## bare Cu(111) vs. a-HfO₂ (6.7 OH/nm²), initial uptake of tetrakis(tert-butoxo)hafnium after the inhibitor (dimethylamino)trimethylsilane (100 Pa; a layer with a one-molecule gap in each cell wherever it stays), 10 Pa precursor partial pressure
transition-state theory on rev-vdW-DF2//r²SCAN+rVV10 (no better than guessing on published processes) results
remark: this method missed its lab check on sticking probabilities; first steps on ideal surfaces, not a film's selectivity; one patch of a glass that a learned potential made; this approach missed its lab check on selectivity; uptake on HfO2 is rough
log10 of the relative uptake rate on Cu(111) versus HfO₂ at 150 °C: 12.7